DFT results

Task: estimate the r²SCAN result for the substitutional-interstitial W-C pair (W on the Cu site) in cubic Cu (copper) (No. 225) (108-site supercell).
Answer: W–C interatomic distance (most energetically favourable geometry identified) 1.90 Å

Q: What does ωB97X-D3(BJ) give for the transition state of the gas-phase protolysis WH2Cp2 + HCl → WH2CpCl + CpH (singlet path)?
A: The bond-breaking W···C distance is 2.19 Å, the Mayer bond order of the breaking W–C bond is 2.51, the bond-breaking H···Cl distance is 2.26 Å, the Mayer bond order of the breaking H–Cl bond is 0.06, the forming W–Cl bond length is 3.32 Å and the Mayer bond order of the incipient W···Cl bond is 0.37.

Q: What does ωB97X-D3(BJ) give for the transition state of the gas-phase protolysis WH2Cp2 + HCOOH → WH2(HCOO)Cp + CpH (singlet path)?
A: The bond-breaking W···C distance is 2.19 Å, the Mayer bond order of the breaking W–C bond is 2.52, the bond-breaking H···O distance is 1.96 Å, the Mayer bond order of the breaking H–O bond is 0.00, the forming W–O bond length is 2.95 Å and the Mayer bond order of the incipient W···O bond is 0.23.

Q: What does ωB97X-D3(BJ) give for gaseous W(tBu)Cl5 (name: (tert-butyl)pentachlorotungsten)?
A: The W–C distance (center to ligand) is 2.212 Å, the minimum W–Cl distance between central atom and ligand is 2.260 Å, the longest W–Cl distance from the central atom to a ligand is 2.346 Å, the smallest angle between W–C and W–Cl bonds at the same W atom is 77 °, the ∠(C–W–Cl)_max is 156 ° and the Cl-W-Cl bond angle (min.) is 78 °.

Task: estimate the ωB97X-D3(BJ) result for the reactant complex of the gas-phase protolysis WH2Cp2 + CH3OH → WH2(CH3O)Cp + CpH (singlet).
Answer: length of the W–C bond that is cleaved in the reaction 2.23 Å, Mayer bond order (MBO) of the W–C bond cleaved during the reaction 2.52, length of the H–O bond that is cleaved in the reaction 0.98 Å, Mayer bond order (MBO) of the H–O bond cleaved during the reaction 0.93, r_W–O (bond formed during the reaction) 3.69 Å and W-O Mayer bond order (bond formed by the reaction) 0.00

Q: What does ωB97X-D3(BJ) give for gaseous W(CO)(NO) (name: carbonyl(nitrosyl)tungsten)?
A: The tungsten–carbon distance is 1.911 Å, the tungsten–nitrogen distance is 1.750 Å and the C–W–N angle is 88 °.

Task: estimate the ωB97X-D3(BJ) result for gaseous W(CO)(NO)⁺ (triplet, cation of: carbonyl(nitrosyl)tungsten) (remark: a ground state's spin is unsure).
Answer: tungsten–carbon distance 2.025 Å, tungsten–nitrogen distance 1.775 Å and C–W–N angle 87 °

Task: estimate the ωB97X-D3(BJ) result for the transition state of the gas-phase ligand exchange WH2Cp2 + AlH3 → WH3Cp + AlH2Cp (singlet path, step 1 of 2).
Answer: length of the W–C bond that is cleaved in the reaction 2.20 Å, Mayer bond order (MBO) of the W–C bond cleaved during the reaction 2.52, length of the Al–H bond that is cleaved in the reaction 1.61 Å, Mayer bond order (MBO) of the Al–H bond cleaved during the reaction 0.70, r_W–H (bond formed during the reaction) 2.39 Å and W-H Mayer bond order (bond formed by the reaction) 0.19

Task: estimate the PBE0-D3(BJ) result for gaseous W(C6H6)2.
Answer: r(W-C) between the central atom and the ligand 2.266 Å, IAO partial charge of the central W atom 0.37 e and QTAIM charge on the central W 1.09 e

Task: estimate the ωB97X-D3(BJ) result for gas-phase ligand exchange between WOCl4 and Zn(C2H5)2 to form WO(C2H5)Cl3 and Zn(C2H5)Cl.
Answer: W–C internuclear separation for the new bond in the first-listed product 2.14 Å, MBO(W–C) for the new bond in the first product 0.97, W Hirshfeld charge (first product) 0.69 e, r(Zn–Cl) for the bond formed in the second product 2.11 Å, MBO of the newly formed Zn–Cl bond in product 2 1.02 and Hirshfeld charge at the Zn center of the second product 0.50 e